According to DFT (r2SCAN), ordered Y₂Si₀.₅Ge₀.₅Te [Imma, #74] (Imma order with 46% unlike pairs) has a formation energy of -1.37 eV/atom.
At the MACE-MPA-0 (machine-learned potential) level, Fe₃Pt₂PdNi₆ [Pmm2, #25] shows a formation energy of -0.12 eV/atom.
According to rev-vdW-DF2, SnHfReS6 [P3m1] has a formation energy of -0.80 eV/atom.
According to r²SCAN+rVV10, Hg2Cd3Se4Te [Imm2] (remark: doubtful: it includes the strain energy of another functional's geometry) has a formation energy of -0.48 eV/atom.
At the vdW-DF-C09 level, ordered Mg₀.₅Cd₀.₅SnO₃ [R3, #146] (remark: doubtful: it includes the strain energy of another functional's geometry) shows a formation energy of -1.90 eV/atom.
At the DFT (PBEsol) level, BaTi2SnO6 [P4/mmm] shows a formation energy of -2.79 eV/atom.
According to MS-PBEl, HfTaS₃Te [P3m1, #156] (remark: doubtful: it includes the strain energy of another functional's geometry) has a formation energy of -0.98 eV/atom.
At the SG4 level, Al₅N₃As₂ [R3m, #160] (remark: doubtful: it includes the strain energy of another functional's geometry) shows a formation energy of -0.64 eV/atom.
Experiment gives Bi2Te3 (trigonal, R-3m) a formation enthalpy of -79 kJ/mol. At the DFT (PBEsol) level, Bi₂Te₃ [Fdd2, #43] shows a formation energy of -0.12 eV/atom.
At the DFT (LDA) level, HfPd₄Sn₃ [R3̄m, #166] (remark: doubtful: it includes the strain energy of another functional's geometry) shows a formation energy of -0.51 eV/atom.
According to MACE-MPA-0 (machine-learned potential), Ni6CuGe [P-6m2] has a formation energy of -0.10 eV/atom.
According to DFT (PBEsol), ZrNb₂Si₂C₅ [P3m1, #156] (P3m1 order with 10% unlike pairs) has a formation energy of 0.02 eV/atom.
At the MACE-MPA-0 (machine-learned potential) level, SnC₂N₂O₂ [P1̄, #2] (remark: doubtful: it includes the strain energy of another functional's geometry) shows a formation energy of -0.60 eV/atom.
According to optB86b-vdW, Cr5Rh [P4/mmm] (remark: doubtful: it includes the strain energy of another functional's geometry) has a formation energy of 0.15 eV/atom.
According to DFT (r2SCAN), In₆N₂P₃As [Cm, #8] has a formation energy of -0.17 eV/atom.
When WTe2 (Pmn21) is measured, the formation enthalpy is -38 kJ/mol (single crystal, 298.15 K, fluorine combustion calorimetry). According to rev-vdW-DF2, WTe₂ [P6̄m2, #187] has a formation energy of -0.04 eV/atom.